Simulation summary

According to PET-OMat-S (machine-learned potential), Co4RhNb (F-43m) has a Hill-averaged Poisson ratio of 0.310, a speed of sound (longitudinal, polycrystalline) of 5.681 km s⁻¹, a transverse acoustic velocity v_T in polycrystalline form of 2.978 km s⁻¹ and an elastic-constant Debye temperature T_D of 428.2 K.
According to HSE06 hybrid DFT, PdGeTe (F-43m) has a Hill-averaged Poisson ratio of 0.385, a speed of sound (longitudinal, polycrystalline) of 3.930 km s⁻¹, a transverse acoustic velocity v_T in polycrystalline form of 1.699 km s⁻¹ and an elastic-constant Debye temperature T_D of 204.1 K.